{"formula": "PtInF6", "sg": "No. 12", "case": "2D slab, 2 ML", "xc": "r²SCAN+rVV10", "remark": "doubtful: the average over energy may be far from the value at the Fermi level itself, and can even change the other way", "density of states within about 0.2 eV of the Fermi energy [states/eV per atom]": 0.632}
{"formula": "TiBi2", "sg": "Fddd", "case": "(010) surface, 7.6 Å film", "xc": "r²SCAN+D3(BJ)-ATM", "density of states within about 0.2 eV of the Fermi energy [states/eV per atom]": 0.689}
{"formula": "ZrIrAs", "sg": "P-6m2", "xc": "PBEsol", "density of states within about 0.2 eV of the Fermi energy [states/eV per atom]": 0.208, "⟨vF⟩ [10⁵ m/s]": 4.726, "Voigt–Reuss–Hill shear modulus [GPa]": 86.38, "Hill-averaged Young's modulus [GPa]": 226.3, "C11 [GPa]": 364.1, "C12 [GPa]": 211.2}
{"formula": "NiAuSn4", "sg": "P21/c", "case": "(001) surface, 13.2 Å film", "xc": "rev-vdW-DF2", "remark": "doubtful", "density of states within about 0.2 eV of the Fermi energy [states/eV per atom]": 0.567}
{"formula": "ScSnTe (001)", "sg": "No. 129", "case": "8.8 Å slab", "xc": "LDA", "density of states within about 0.2 eV of the Fermi energy [states/eV per atom]": 0.966}
{"formula": "Pt6Ni5P (001)", "sg": "No. 71", "case": "11.5 Å slab", "xc": "HSE06", "density of states within about 0.2 eV of the Fermi energy [states/eV per atom]": 0.345, "spin polarization near the Fermi level [%]": -20.31, "largest local spin magnetic moment μ_spin [Bohr magnetons]": 1.413}
{"formula": "Y3NbRu4 (110)", "sg": "No. 123", "case": "4.6 Å slab", "xc": "PBEsol", "density of states within about 0.2 eV of the Fermi energy [states/eV per atom]": 0.742}
{"formula": "MoReS3Te", "sg": "No. 6", "case": "2D slab, number of layers: 1", "xc": "LDA", "density of states within about 0.2 eV of the Fermi energy [states/eV per atom]": 0.642}
{"formula": "VNi3 (100)", "sg": "No. 59", "case": "6.1 Å slab", "xc": "r²SCAN", "density of states within about 0.2 eV of the Fermi energy [states/eV per atom]": 0.616}
{"formula": "CaLaSe2 (001)", "sg": "No. 141", "case": "11.9 Å slab", "xc": "HISS", "remark": "doubtful: the k-mesh, or the interpolation on it, may be too coarse", "density of states within about 0.2 eV of the Fermi energy [states/eV per atom]": 0.255}
{"formula": "HfZrMo", "case": "(100) film, about 8 Å thick, with Sc for the outermost Zr", "xc": "r²SCAN", "density of states within about 0.2 eV of the Fermi energy [states/eV per atom]": 1.258}
{"formula": "CuPtSb", "sg": "Cmce", "case": "(010) surface, 12.0 Å film", "xc": "r²SCAN", "density of states within about 0.2 eV of the Fermi energy [states/eV per atom]": 0.496}
{"formula": "ordered InP0.8As0.2", "sg": "No. 166", "xc": "r²SCAN", "remark": "doubtful", "density of states within about 0.2 eV of the Fermi energy [states/eV per atom]": 0.404}
{"formula": "Ni3Ga2Al", "sg": "P4/mmm", "case": "(110) surface, 8.1 Å film", "xc": "r²SCAN", "density of states within about 0.2 eV of the Fermi energy [states/eV per atom]": 0.493}
{"formula": "SrCa2Au3 (101)", "sg": "No. 123", "case": "3.4 Å slab", "xc": "MS-B86bl", "density of states within about 0.2 eV of the Fermi energy [states/eV per atom]": 0.660}
{"formula": "Ru3CoNi2 (010)", "sg": "No. 8", "case": "7.8 Å slab", "xc": "PBEsol", "density of states within about 0.2 eV of the Fermi energy [states/eV per atom]": 1.387, "spin polarization near the Fermi level [%]": 1.26, "largest local spin magnetic moment μ_spin [Bohr magnetons]": 1.590}
{"formula": "Sc2RuIn (110)", "sg": "No. 123", "case": "9.2 Å slab", "xc": "PBEsol", "density of states within about 0.2 eV of the Fermi energy [states/eV per atom]": 0.773}
{"formula": "Pd2P (111)", "sg": "No. 225", "case": "9.8 Å slab", "xc": "AM05", "density of states within about 0.2 eV of the Fermi energy [states/eV per atom]": 0.571}
{"formula": "Nb6WRh (100)", "sg": "No. 139", "case": "6.8 Å slab", "xc": "HSE06", "density of states within about 0.2 eV of the Fermi energy [states/eV per atom]": 0.827}
{"formula": "VHf2NbC4", "sg": "C2/m", "xc": "r²SCAN", "density of states within about 0.2 eV of the Fermi energy [states/eV per atom]": 0.378}
{"formula": "TaNiB (001)", "sg": "No. 63", "case": "6.1 Å slab", "xc": "WC", "remark": "doubtful", "density of states within about 0.2 eV of the Fermi energy [states/eV per atom]": 0.776}
{"formula": "MoRh2Al (110)", "sg": "No. 123", "case": "7.9 Å slab", "xc": "r²SCAN", "density of states within about 0.2 eV of the Fermi energy [states/eV per atom]": 0.762}
{"formula": "Hf2CN", "sg": "P4/nmm", "xc": "r²SCAN", "density of states within about 0.2 eV of the Fermi energy [states/eV per atom]": 0.178}
{"formula": "RuIr4Co3 (110)", "sg": "No. 123", "case": "3.7 Å slab", "xc": "r²SCAN+SOC", "density of states within about 0.2 eV of the Fermi energy [states/eV per atom]": 0.909, "largest local spin magnetic moment μ_spin [Bohr magnetons]": 2.084, "magnitude of the largest atomic orbital magnetic moment [Bohr magnetons]": 0.104}
{"formula": "CaZn3Ge2", "sg": "C2/m", "case": "(100) surface, 14.4 Å film", "xc": "LDA", "density of states within about 0.2 eV of the Fermi energy [states/eV per atom]": 0.330}
{"formula": "NbSe4", "sg": "P4/mcc", "case": "(100) surface, 5.9 Å film", "xc": "PBEsol", "remark": "doubtful", "density of states within about 0.2 eV of the Fermi energy [states/eV per atom]": 0.376}
{"formula": "Ti3FeN (110)", "sg": "No. 63", "case": "5.7 Å slab", "xc": "optPBE-vdW", "density of states within about 0.2 eV of the Fermi energy [states/eV per atom]": 0.850}
{"formula": "Co3Si (100)", "sg": "No. 139", "case": "7.1 Å slab", "xc": "optB86b-vdW", "density of states within about 0.2 eV of the Fermi energy [states/eV per atom]": 1.408, "spin polarization near the Fermi level [%]": -58.48, "largest local spin magnetic moment μ_spin [Bohr magnetons]": 1.703}
{"formula": "LaCoC", "sg": "P21/c", "case": "(010) surface, 12.5 Å film", "xc": "r²SCAN", "density of states within about 0.2 eV of the Fermi energy [states/eV per atom]": 0.432}
{"formula": "SrNi2In2", "case": "thin film exposing the (001) face, slab thickness of about 10 Å, indexed in the ordered cell, In atoms nearest the surface replaced with Tl", "xc": "HISS+SOC", "remark": "doubtful", "density of states within about 0.2 eV of the Fermi energy [states/eV per atom]": 0.406}
{"formula": "Y6In2N (111)", "sg": "No. 225", "case": "22.1 Å slab", "xc": "r²SCAN", "density of states within about 0.2 eV of the Fermi energy [states/eV per atom]": 0.892}
{"formula": "Nb5Ni", "case": "thin film exposing the (010) face, around 13 Å thick, {110} surface in the parent cubic setting", "xc": "HISS+SOC", "density of states within about 0.2 eV of the Fermi energy [states/eV per atom]": 0.866}